When MnMg2CaSe4 (No. 139) (at a temperature of 300 K) is calculated with r2SCAN meta-GGA, the 50% quantile of the κ_L-weighted phonon frequency distribution is 43 cm⁻¹ and the 90% quantile of the κ_L-weighted phonon frequency distribution is 156 cm⁻¹.
We ran r2SCAN meta-GGA on BaZn2As2O8 (No. 148) (at a temperature of 600 K) and found that its 50% quantile of the κ_L-weighted phonon frequency distribution is 52 cm⁻¹ and its 90% quantile of the κ_L-weighted phonon frequency distribution is 224 cm⁻¹.
When yttrium phosphate (YPO4) (No. 14) (at a temperature of 600 K) is calculated with r2SCAN meta-GGA, the 50% quantile of the κ_L-weighted phonon frequency distribution is 80 cm⁻¹ and the 90% quantile of the κ_L-weighted phonon frequency distribution is 495 cm⁻¹.
We ran r2SCAN meta-GGA on Ca3SeS2 (No. 164) (at a temperature of 600 K) and found that its 50% quantile of the κ_L-weighted phonon frequency distribution is 91 cm⁻¹ and its 90% quantile of the κ_L-weighted phonon frequency distribution is 175 cm⁻¹.
When olivine ferric phosphate (at a temperature of 600 K) is calculated with r²SCAN+U, the 50% quantile of the κ_L-weighted phonon frequency distribution is 70 cm⁻¹ and the 90% quantile of the κ_L-weighted phonon frequency distribution is 193 cm⁻¹.
We ran r2SCAN meta-GGA on Ba2MgB6O12 (R-3) (at 300 K) and found that its 50% quantile of the κ_L-weighted phonon frequency distribution is 58 cm⁻¹ and its 90% quantile of the κ_L-weighted phonon frequency distribution is 149 cm⁻¹.
When RuTa2O7F (Cmmm) (at 600 K) is calculated with r2SCAN meta-GGA, the 50% quantile of the κ_L-weighted phonon frequency distribution is 96 cm⁻¹ and the 90% quantile of the κ_L-weighted phonon frequency distribution is 320 cm⁻¹.
We ran r²SCAN+U on La2MnGaO6 (P21/c) (at 600 K) and found that its 50% quantile of the κ_L-weighted phonon frequency distribution is 55 cm⁻¹ and its 90% quantile of the κ_L-weighted phonon frequency distribution is 342 cm⁻¹.
We ran r2SCAN meta-GGA on La2NTeF (No. 119) (at a temperature of 600 K) and found that its 50% quantile of the κ_L-weighted phonon frequency distribution is 57 cm⁻¹ and its 90% quantile of the κ_L-weighted phonon frequency distribution is 322 cm⁻¹.
When NdKGeS4 (No. 4) (at a temperature of 600 K) is calculated with r²SCAN+rVV10, the 50% quantile of the κ_L-weighted phonon frequency distribution is 32 cm⁻¹ and the 90% quantile of the κ_L-weighted phonon frequency distribution is 141 cm⁻¹.
We ran r²SCAN+rVV10 on AuLa3GeSe7 (No. 173) (at a temperature of 600 K) and found that its 50% quantile of the κ_L-weighted phonon frequency distribution is 29 cm⁻¹ and its 90% quantile of the κ_L-weighted phonon frequency distribution is 78 cm⁻¹.
When Yb2O2CN2 (No. 164) (at a temperature of 300 K) is calculated with r2SCAN meta-GGA, the 50% quantile of the κ_L-weighted phonon frequency distribution is 72 cm⁻¹ and the 90% quantile of the κ_L-weighted phonon frequency distribution is 157 cm⁻¹.
We ran r²SCAN+U on Sc3MoO6 (R-3) (at 600 K) and found that its 50% quantile of the κ_L-weighted phonon frequency distribution is 83 cm⁻¹ and its 90% quantile of the κ_L-weighted phonon frequency distribution is 214 cm⁻¹.
When MoWSe2S2 (No. 164) (at a temperature of 300 K) is calculated with r²SCAN+rVV10, the 50% quantile of the κ_L-weighted phonon frequency distribution is 86 cm⁻¹ and the 90% quantile of the κ_L-weighted phonon frequency distribution is 133 cm⁻¹.
When beta-osmium tetraphosphide (No. 2) (at a temperature of 300 K) is calculated with r2SCAN meta-GGA, the 50% quantile of the κ_L-weighted phonon frequency distribution is 73 cm⁻¹ and the 90% quantile of the κ_L-weighted phonon frequency distribution is 133 cm⁻¹.
When Sn2TeSe3 (No. 6) (at a temperature of 300 K) is calculated with r²SCAN+rVV10, the 50% quantile of the κ_L-weighted phonon frequency distribution is 42 cm⁻¹ and the 90% quantile of the κ_L-weighted phonon frequency distribution is 90 cm⁻¹.
We ran r2SCAN meta-GGA on WZr3N6 (No. 36) (at a temperature of 300 K) and found that its 50% quantile of the κ_L-weighted phonon frequency distribution is 65 cm⁻¹ and its 90% quantile of the κ_L-weighted phonon frequency distribution is 158 cm⁻¹.
We ran r2SCAN meta-GGA on Zr3Ge (No. 86) (at a temperature of 300 K) and found that its 50% quantile of the κ_L-weighted phonon frequency distribution is 52 cm⁻¹ and its 90% quantile of the κ_L-weighted phonon frequency distribution is 133 cm⁻¹.
When GdKS2 (No. 166) (at a temperature of 300 K) is calculated with r²SCAN+rVV10, the 50% quantile of the κ_L-weighted phonon frequency distribution is 64 cm⁻¹ and the 90% quantile of the κ_L-weighted phonon frequency distribution is 124 cm⁻¹.
When Rb2LuScS4 (P-3m1) (at 600 K) is calculated with r²SCAN+rVV10, the 50% quantile of the κ_L-weighted phonon frequency distribution is 59 cm⁻¹ and the 90% quantile of the κ_L-weighted phonon frequency distribution is 169 cm⁻¹.
We ran r²SCAN+rVV10 on AuS (C2/m) (at 600 K) and found that its 50% quantile of the κ_L-weighted phonon frequency distribution is 52 cm⁻¹ and its 90% quantile of the κ_L-weighted phonon frequency distribution is 128 cm⁻¹.
We ran r2SCAN meta-GGA on SrMo2O4(AsO4)2 (P21/c) (at 300 K) and found that its 50% quantile of the κ_L-weighted phonon frequency distribution is 61 cm⁻¹ and its 90% quantile of the κ_L-weighted phonon frequency distribution is 305 cm⁻¹.
When barium pyroborate (Ba2B2O5) (No. 2) (at a temperature of 300 K) is calculated with r2SCAN meta-GGA, the 50% quantile of the κ_L-weighted phonon frequency distribution is 34 cm⁻¹ and the 90% quantile of the κ_L-weighted phonon frequency distribution is 112 cm⁻¹.
When NiPtHfO6 (P42nm) (at 600 K) is calculated with r²SCAN+U, the 50% quantile of the κ_L-weighted phonon frequency distribution is 58 cm⁻¹ and the 90% quantile of the κ_L-weighted phonon frequency distribution is 170 cm⁻¹.